We ran DFT-PBEsol on CdMg4S2Se3 in Imm2 and found that its Debye temperature from elastic constants is 248.5 K and its reciprocal of the direction-averaged inverse hole effective mass is 0.603 mₑ. When BaCaAuAg in F-43m, No. 216 is calculated with DFT-r2SCAN, the e-ph coupling constant is 0.578 and the electronic mean free path at T = 300 K is 4.631 nm. We ran DFT-HSE06 on Y2Ag2ZnHgGa4 in C222, No. 21 and found that its V/N is 19.8 Å³ per atom. We ran DFT-r2SCAN on Ca3MgO4 in Cmmm, No. 65 (uniaxial strain ε = -1.6% along [001]) and found that its cell length a is 6.623 Å, its b is 9.371 Å, its length of lattice vector c is 3.249 Å, its density is 3.435 g/cm^3, its mean distance to the closest neighbouring atom is 2.293 Å and its minimum distance from Ca to its nearest neighbors is 2.320 Å.